First-principles data

Compound, Case, Functional, Remark, Reaction energy (each species adsorbed separately) [eV]
reaction Ru(CH2CHCHCH2)(PhEt)* + O* → Ru(CH2CHCHCH)(PhEt)* + OH* on Ru(0001), PhEt: ethylbenzene, rev-vdW-DF2, this method puts whole depositions too far uphill, -0.13